DFT results

formula  space group  system  method  remark  highest-frequency Γ mode without LO–TO splitting [cm^-1]
CdHg3Se4  P-43m  -0.5% biaxial strain in the (001) plane  PET-MAD-S 1.6 (machine-learned potential)  without LO-TO splitting  174
Co2GaAl  P4/mmm  +3% uniaxial strain along [110]  PET-OMat-S (machine-learned potential)  without LO-TO splitting  347
SnAl2CdO6  P-3m1, trigonal  +0.75% biaxial strain in the (0001) plane  rev-vdW-DF2  without LO-TO splitting  834
TaNi6GeSi  P-6, hexagonal  -  MACE-MPA-0 (machine-learned potential)  without LO-TO splitting  317
Ag3Pt  Pm-3m, cubic  +2.25% biaxial strain in the (001) plane, other dimensions held  EAM (force field)  without LO-TO splitting  176
NbLuO4  P-4m2, tetragonal  -  DFT-PBEsol  without LO-TO splitting  643
Mg3Sb2P4  P-43m, cubic  +3.6% biaxial strain in the (001) plane  DFT-PBEsol  without LO-TO splitting  325
In2Sn  Fm-3m  on the lattice of Mg2Sn  PET-OMAD-S (machine-learned potential)  without LO-TO splitting  147
NiCu2Te3  P-6m2, hexagonal  -  SevenNet-0 (machine-learned potential)  without LO-TO splitting  223
MnFe2Pd2Ni7  Pmm2  -  SevenNet-l3i5 (machine-learned potential)  without LO-TO splitting  274
rock-salt ScSb  Fm-3m, cubic  -  DFT (r2SCAN)  without LO-TO splitting  210
NbV2IrO8  C2/m, monoclinic  -  PET-OMat-S (machine-learned potential)  without LO-TO splitting  704
CdIn2SnO6  P-3m1  -  MACE-MPA-0+D3(BJ) (machine-learned potential)  without LO-TO splitting  571
Si3C  R3m, rhombohedral  -3% uniaxial strain along [0001]  PBE+D3(BJ)  without LO-TO splitting  755
Sc3YAs4  R-3m, rhombohedral  -  PET-OMAD-S (machine-learned potential)  without LO-TO splitting  278
TaSnS4  P-6m2  -  PBE+D3(BJ)  without LO-TO splitting  382